| formula | case | functional | remark | harmonic vibrational frequency (intensity-weighted average) [1/cm] |
|---|---|---|---|---|
| α-cristobalite SiO2(101) with 4.9 single silanols per nm² | band of the rock of CH3 bonded to O (6 modes per cell) at the reacting site after the step O-H* + Si(nPr)(OMe)3 → O-Si(OMe)3* + C3H8, 1.6 nm² cell | GGA-PBEsol | such values missed their lab check in r2SCAN+rVV10; the product may have lower forms | 1161 |